Computed values

GaAl3N3As (Cm), at 2 GPa; HSE; volume per atom: 13.1 Å3/atom
Zr2PSe2 (C2/m); r²SCAN+D3(BJ); a-axis length: 6.460 angstrom; b-axis length: 3.730 angstrom; c-axis lattice parameter: 9.477 angstrom; D_calc: 5.545 g cm⁻³; average nearest-neighbor distance ⟨dNN⟩: 2.656 angstrom; average distance between Zr and its 6 nearest neighbours: 2.662 angstrom